{"compound": "aqueous cleavage of the In-O bond of In(OH)2(H2O)-OIn(OH)2(H2O) (a cluster model of In2O3) by oxalic acid", "system": "plus 3 explicit H2O, etchant conc. 1 M, route beginning with attachment of the incoming group to the metal", "method": "ωB97M-V/SMD//B3LYP-D4", "remark": "this method missed its lab check; no saddle was found, so a constrained structure stands in for it; includes the metal's uptake of water; the metal may hold too few waters; forms with a further bridge, which can be much lower, were left out", "ΔE_el of the In–O bond-breaking transition state TS3 vs. separated reactants [kJ/mol]": -170.9}
{"compound": "Si–N bond cleavage by H2O in the hydrogen-rich nitride or polysilazane cluster model SiH3-NHSiH3 in aqueous solution", "system": "in neat water with 3 additional explicit waters, associative route", "method": "ωB97M-V/SMD//B3LYP-D4", "remark": "this method missed its lab check; a structure keeps a stray imaginary mode", "electronic energy of the third transition state relative to the separated reactants (Si-N breaks and Si-O breaks) [kJ/mol]": 39.6}
{"compound": "aqueous H2O2 oxidation, with NH3 participating, of the Ge–Si bond in a cluster mimicking SiGe (GeH2(SiH3)-SiH3)", "system": "+3 explicit H2O, [preassociated etchant] = 1 M, stepwise oxidation", "method": "ωB97M-V/SMD//B3LYP-D4", "remark": "this method missed its lab check; the vibrations don't confirm a saddle", "electronic energy of the third transition state relative to the separated reactants (Ge-O forms, O-O breaks and 2 H transfers) [kJ/mol]": 20.6}
{"compound": "aqueous cleavage of the Si-O bond of Si(OH)3-OH by H2O2 (keeping its O-O bond)", "system": "associative attack at 1 molar etchant, with 3 more water molecules included explicitly", "method": "ωB97M-V/SMD//B3LYP-D4", "remark": "this method missed its lab check", "ΔE_el of the Si–O bond-breaking transition state TS3 vs. separated reactants [kJ/mol]": 4.1, "electronic energy of the post-reactive complex measured from the reactants at infinite separation [kJ/mol]": -23.9}